Calculated properties

compound, case, theory, remark, total Bader charge of the atoms that came from the gas (at the transition state) [e], total Bader charge of the atoms that came from the gas (with the products adsorbed) [e]
"SiO₂ (amorphous, OH surface density 4.1/nm²)", "etch step (*O)3SiF + HCOOH(g) → (*O)2SiF(OCHO) + *OH (HCOOH breaking the Si-O back bond), at the Si that starts bonded to F at 1.59, O at 1.60, O at 1.61 and O at 1.63 Å, whose 1.63 Å bond breaks, 1.45 nm² cell", r²SCAN+rVV10, "one patch of a glass that a learned potential made; one site of one small amorphous model; the reference surface relaxed to a lower form; the surface is metastable, as it has a lower form; charges from the smooth valence density", -0.07, -0.13
"β-Si₃N₄(0001) (NH₂: 6.0 nm⁻², NH: 6.0 nm⁻²)", "etch step (*N)2GeF2 + H2O(g) → (*N)GeF2(OH) + *NH (H2O breaking the Ge-N back bond; once the site has reacted with 1 HF; Ge in place of the reacting Si atom; the site also has a dative bond to *NH2), 1.50 nm² cell", r²SCAN+rVV10, charges from the smooth valence density, -0.09, -0.21